Simulation summary

amorphous Ga-Zn oxide (Ga:Zn = 1:5), Zn atom (neighbours O at 1.90, 1.94 and 2.01 Å; nearest metal Ga at 2.86 Å; 1.89 Å from the defect) at an O vacancy holding one H (charge 0; as H on metal; the missing O was bonded to 1 Ga and 2 Zn; nearest metals Ga at 1.6 Å, Zn at 1.9 Å, Zn at 1.9 Å, Zn at 2.9 Å and Ga at 3.2 Å) / HSE06 on r²SCAN geometries (remark: a learned potential made the glass; it may ionize in a larger cell; this form is never the stable one in HSE06) / s-like net spin within the atom's PAW radius: 0.029 electrons / p contribution to the atom's net spin in its projector augmented-wave (PAW) sphere: 0.035 electrons / atomic d spin population ρ_d within the PAW radius: 0.010 electrons
amorphous indium gallium oxide with an atomic In:Ga ratio of 1:1, Ga atom (neighbours O at 1.84 and 1.92 Å; H at 1.63 Å; nearest metal In at 2.88 Å; 1.63 Å from the defect) with the most spin in its sphere at an O vacancy holding one H (charge 0; as H on metal; the missing O was bonded to 3 In and 1 Ga; nearest metals Ga at 1.7 Å, In at 2.2 Å, In at 2.7 Å, In at 2.8 Å and Ga at 3.5 Å) / LAK on r²SCAN geometries (remark: a learned potential made the glass; this form is never the stable one in HSE06) / s-like net spin within the atom's PAW radius: 0.118 electrons / p contribution to the atom's net spin in its projector augmented-wave (PAW) sphere: 0.124 electrons / atomic d spin population ρ_d within the PAW radius: 0.006 electrons
amorphous mixed oxide of indium, gallium and zinc in the atomic proportions 1:3:2, O atom (neighbours Ga at 1.81 Å (which has 4 O), Ga at 1.82 Å (3 O); 3.04 Å from the defect) at an O vacancy with one H 3.6 Å away (charge 0; as H on metal; the missing O was bonded to 1 Ga and 3 Zn; the metals nearest to the vacant site are Zn at 1.4 Å, Ga at 1.8 Å, Ga at 3.2 Å, Zn at 3.4 Å and Ga at 3.6 Å) / HSE06 on r²SCAN geometries (remark: a learned potential made the glass; this form is never the stable one in HSE06) / s-like net spin within the atom's PAW radius: 0.002 electrons / p contribution to the atom's net spin in its projector augmented-wave (PAW) sphere: 0.048 electrons
amorphous mixed oxide of indium, gallium and zinc in the atomic proportions 1:4:1, O atom (neighbours Ga at 1.84 Å (which has 4 O), Ga at 1.92 Å (5 O), In at 2.15 Å (4 O); 5.39 Å from the defect) at an O vacancy holding one H (charge 0; as H on metal; the missing O was bonded to 3 Ga and 1 Zn; nearest metals Ga at 1.7 Å, Ga at 1.9 Å, Ga at 2.5 Å, Zn at 2.7 Å and Ga at 3.6 Å) / DFT (r2SCAN) (remark: a learned potential made the glass; it may ionize in a larger cell; this form is never the stable one in HSE06) / s-like net spin within the atom's PAW radius: 0.010 electrons / p contribution to the atom's net spin in its projector augmented-wave (PAW) sphere: 0.079 electrons
amorphous indium zinc oxide with an atomic In:Zn ratio of 1:1, In atom (neighbours O at 2.12, 2.43 and 2.45 Å; H at 1.76 Å; nearest metal Zn at 3.09 Å; 1.69 Å from the defect) with the most spin in its sphere at an O vacancy with one H 2.7 Å away (charge 0; as H on metal; the missing O was bonded to 2 In and 1 Zn; the metals nearest to the vacant site are In at 1.7 Å, Zn at 2.1 Å, In at 2.2 Å, In at 3.1 Å and Zn at 3.7 Å) / DFT (r2SCAN) (remark: a learned potential made the glass; this form is never the stable one in HSE06) / s-like net spin within the atom's PAW radius: 0.070 electrons / p contribution to the atom's net spin in its projector augmented-wave (PAW) sphere: 0.128 electrons / atomic d spin population ρ_d within the PAW radius: 0.003 electrons
amorphous indium gallium oxide with an atomic In:Ga ratio of 1:2, In atom (neighbours O at 2.05, 2.10, 2.12, 2.19 and 2.28 Å; nearest metal Ga at 3.05 Å; 2.29 Å from the defect) at an O vacancy with one H 3.7 Å away (charge 0; as H on metal; the missing O was bonded to 3 Ga; the metals nearest to the vacant site are Ga at 1.7 Å, In at 2.2 Å, In at 2.3 Å, In at 3.0 Å and Ga at 3.4 Å) / HSE06 on r²SCAN geometries (remark: a learned potential made the glass; this form is never the stable one in HSE06) / s-like net spin within the atom's PAW radius: 0.007 electrons / p contribution to the atom's net spin in its projector augmented-wave (PAW) sphere: 0.006 electrons / atomic d spin population ρ_d within the PAW radius: 0.005 electrons
amorphous In-Ga-Zn oxide (In:Ga:Zn = 1:3:6), O atom (neighbours Zn at 1.96 Å (which has 3 O), Zn at 2.05 Å (4 O), In at 2.19 Å (5 O), In at 2.26 Å (5 O); 2.94 Å from the defect) at an O vacancy holding one H (charge 0; as H on metal; the missing O was bonded to 1 Ga and 3 Zn; nearest metals Zn at 1.5 Å, Zn at 1.9 Å, Zn at 2.3 Å, Ga at 2.5 Å and In at 3.6 Å) / DFT (r2SCAN) (remark: a learned potential made the glass; it may ionize in a larger cell; this form is never the stable one in HSE06) / s-like net spin within the atom's PAW radius: 0.005 electrons / p contribution to the atom's net spin in its projector augmented-wave (PAW) sphere: 0.039 electrons
amorphous mixed oxide of indium, gallium and zinc in the atomic proportions 2:1:1, In atom (neighbours O at 2.12, 2.13, 2.17, 2.17, 2.19 and 2.61 Å; nearest metal Ga at 3.04 Å; 4.5 Å from the defect) at an O vacancy with one H 2.0 Å away (charge 0; as H on metal; the missing O was bonded to 1 In, 1 Ga and 1 Zn; the metals nearest to the vacant site are Ga at 1.7 Å, In at 2.3 Å, Zn at 2.6 Å, Zn at 2.9 Å and Ga at 3.4 Å) / DFT (r2SCAN) (remark: a learned potential made the glass; this form is never the stable one in HSE06) / s-like net spin within the atom's PAW radius: 0.001 electrons / p contribution to the atom's net spin in its projector augmented-wave (PAW) sphere: 0.000 electrons / atomic d spin population ρ_d within the PAW radius: 0.000 electrons
amorphous mixed oxide of indium, gallium and zinc in the atomic proportions 1:1:2, In atom (neighbours O at 2.02, 2.05, 2.12 and 2.15 Å; nearest metal Zn at 3.14 Å; 3.97 Å from the defect) at an O vacancy with one H 2.2 Å away (charge 0; as H on metal; the missing O was bonded to 2 Ga and 1 Zn; the metals nearest to the vacant site are Ga at 1.9 Å, Zn at 2.5 Å, Ga at 2.7 Å, Zn at 3.1 Å and Zn at 3.2 Å) / HSE06 on r²SCAN geometries (remark: a learned potential made the glass; this form is never the stable one in HSE06) / s-like net spin within the atom's PAW radius: 0.002 electrons / p contribution to the atom's net spin in its projector augmented-wave (PAW) sphere: 0.001 electrons / atomic d spin population ρ_d within the PAW radius: 0.000 electrons
amorphous mixed oxide of indium, gallium and zinc in the atomic proportions 5:1:6, In atom (neighbours O at 2.17, 2.18, 2.19, 2.21 and 2.31 Å; nearest metal Ga at 2.91 Å; 2.02 Å from the defect) at an O vacancy holding one H (charge 0; as H on metal; the missing O was bonded to 1 In, 1 Ga and 2 Zn; nearest metals Ga at 1.6 Å, In at 2.0 Å, Zn at 2.6 Å, Zn at 2.7 Å and Zn at 2.7 Å) / HSE06 on r²SCAN geometries (remark: a learned potential made the glass; it may ionize in a larger cell; this form is never the stable one in HSE06) / s-like net spin within the atom's PAW radius: 0.066 electrons / p contribution to the atom's net spin in its projector augmented-wave (PAW) sphere: 0.046 electrons / atomic d spin population ρ_d within the PAW radius: 0.012 electrons
low-density non-crystalline InGaZnO4 (mass density 4.75 g/cm³), In atom (neighbours O at 2.14, 2.14, 2.17, 2.22, 2.24 and 2.32 Å; nearest metal Zn at 3.09 Å; 4.32 Å from the defect) at an O vacancy holding one H (charge 0; as H on metal; the missing O was bonded to 3 In; nearest metals In at 2.3 Å, In at 2.3 Å, In at 3.0 Å, Zn at 3.2 Å and Ga at 3.2 Å) / HSE06 on r²SCAN geometries (remark: a learned potential made the glass; this form is never the stable one in HSE06) / s-like net spin within the atom's PAW radius: 0.001 electrons / p contribution to the atom's net spin in its projector augmented-wave (PAW) sphere: 0.000 electrons / atomic d spin population ρ_d within the PAW radius: 0.000 electrons
amorphous indium zinc oxide with an atomic In:Zn ratio of 2:1, O atom (neighbours Zn at 1.92 Å (which has 4 O), In at 2.03 Å (3 O), In at 2.18 Å (5 O); 3.89 Å from the defect) at an O vacancy holding one H (charge 0; as H on metal; the missing O was bonded to 3 In; nearest metals In at 1.8 Å, In at 2.3 Å, In at 2.3 Å, Zn at 3.1 Å and In at 3.5 Å) / LAK on r²SCAN geometries (remark: a learned potential made the glass; it may ionize in a larger cell; this form is never the stable one in HSE06) / s-like net spin within the atom's PAW radius: 0.003 electrons / p contribution to the atom's net spin in its projector augmented-wave (PAW) sphere: 0.054 electrons
amorphous Ga-Zn oxide (Ga:Zn = 2:1), H atom (neighbours Zn at 1.71 Å (which has 3 O), Ga at 1.84 Å (3 O); nearest O at 2.47 and 2.51 Å) at an O vacancy with one H 3.0 Å away (charge 0; as H on metal; the missing O was bonded to 2 Ga and 2 Zn; the metals nearest to the vacant site are Ga at 1.9 Å, Zn at 2.1 Å, Ga at 2.1 Å, Zn at 3.2 Å and Ga at 3.2 Å) / HSE06 on r²SCAN geometries (remark: a learned potential made the glass; this form is never the stable one in HSE06) / s-like net spin within the atom's PAW radius: 0.021 electrons
amorphous gallium zinc oxide with an atomic Ga:Zn ratio of 1:1, O atom (neighbours Ga at 1.93 Å (which has 4 O), Zn at 1.99 Å (4 O), Ga at 2.06 Å (3 O), Ga at 2.19 Å (5 O); 3.43 Å from the defect) at an O vacancy holding one H (charge 0; as H on metal; the missing O was bonded to 2 Ga and 1 Zn; nearest metals Ga at 1.8 Å, Ga at 1.8 Å, Ga at 3.5 Å, Zn at 3.6 Å and Zn at 3.6 Å) / DFT (r2SCAN) (remark: a learned potential made the glass; this form is never the stable one in HSE06) / s-like net spin within the atom's PAW radius: 0.012 electrons / p contribution to the atom's net spin in its projector augmented-wave (PAW) sphere: 0.072 electrons
amorphous mixed oxide of indium, gallium and zinc in the atomic proportions 2:1:2, H atom (neighbours In at 1.79 Å (which has 5 O), In at 1.98 Å (5 O); nearest O at 2.47 and 2.52 Å) at an O vacancy with one H 3.8 Å away (charge 0; as H on metal; the missing O was bonded to 2 In and 1 Zn; the metals nearest to the vacant site are Zn at 1.6 Å, Ga at 1.8 Å, Zn at 2.2 Å, Zn at 3.1 Å and In at 3.1 Å) / LAK on r²SCAN geometries (remark: a learned potential made the glass; this form is never the stable one in HSE06) / s-like net spin within the atom's PAW radius: 0.002 electrons
amorphous gallium zinc oxide with an atomic Ga:Zn ratio of 1:2, O atom (neighbours Zn at 1.88 Å (which has 2 O), Zn at 1.99 Å (4 O), Zn at 2.10 Å (5 O), Zn at 2.13 Å (4 O); 2.88 Å from the defect) at an O vacancy holding one H (charge 0; as H on metal; the missing O was bonded to 2 Ga and 1 Zn; nearest metals Zn at 1.6 Å, Ga at 1.9 Å, Ga at 2.1 Å, Zn at 3.1 Å and Zn at 3.5 Å) / LAK on r²SCAN geometries (remark: a learned potential made the glass; this form is never the stable one in HSE06) / s-like net spin within the atom's PAW radius: 0.003 electrons / p contribution to the atom's net spin in its projector augmented-wave (PAW) sphere: 0.057 electrons